First-principles data

amorphous Ga-Zn oxide (Ga:Zn = 2:1), Ga atom (bonded to 4 O at 1.81 to 1.92 Å), defect-free, quenched sample 8; r²SCAN with semicore states (remark: such values missed their lab check; a learned potential made the glass); gallium-71 quadrupolar coupling C_Q: -25.5 MHz